Computed values

Within HSE06, defect complex of an oxygen vacancy and an added chlorine atom near the a-SiO$_2$/a-InGaZnO$_4$ heterointerface (at a depth of 1.2 Å in amorphous InGaZnO$_4$ from interface 2) (remark: one site in one model) is found to have a total spin moment in charge state +1 of 0.00 Bohr magnetons, a distance from the Cl atom to its nearest bonded neighbor, In, in the +1 charge state of 2.574 Å and an IAO charge of the Cl atom, charge state +1 of -0.21 e.
A surface Ti atom (bonded to 5 N, and to O of the adsorbate; 0.1 Å below the adsorbate-free surface's top heavy atom; one of 2 alike) beside intact adsorbed CF3COOH on clean TiN(100) slab (adsorption density 0.86 nm⁻²) was studied in PBEsol ΔSCF on r2SCAN+rVV10 geometries (remark: its lab check passed, but had no case like this; at best metastable, as a reacted form is lower), where its Ti 2p3/2 CLS relative to the substrate component equals 0.04 eV.
Within transition-state theory on r2SCAN+rVV10, the reaction Hf(NMe2)4 → C8H23HfN4* + H* (by C-H scission; Hf(NMe2)4 = tetrakis(dimethylamido)hafnium) at a full inhibitor layer of aniline (bound by aniline + OH* → C6H6N* + H2O; 3.8 per nm²), less one molecule per cell, on disordered RuO2 layer on Ru(0001), with 3.8 OH per nm² (a model of ruthenium's native oxide) (1.57 nm² cell, gas at 10 Pa) (remark: not checked against measurements; its electronic state is in doubt; one patch of a glass that a learned potential made; the product can fall back, so it assumes a further step that takes 1 s; with estimated vibrations) is found to have a log10 of the site-normalised net rate (s⁻¹) at 150 °C, parallel reactions not considered of -2.5, a log10 of the site-normalised net rate (s⁻¹) at 250 °C, parallel reactions not considered of -4.5 and a log10 of the site-normalised net rate (s⁻¹) at 350 °C, parallel reactions not considered of -6.7.
Within r2SCAN+rVV10, HfCp(NMe2)3 adsorbed on Si(100)-(2×1), with one Cl on each dimer atom (molecular adsorption, coverage 0.85 nm⁻²) (remark: the gap nearly closes, so it's sensitive to the cell and method) is found to have a shortest nonbonded H···Cl distance between adsorbate H and surface Cl of 2.78 Å, a largest change in Hf-C bond length on adsorption of -0.028 Å and a largest change in Hf-N bond length on adsorption of 0.011 Å.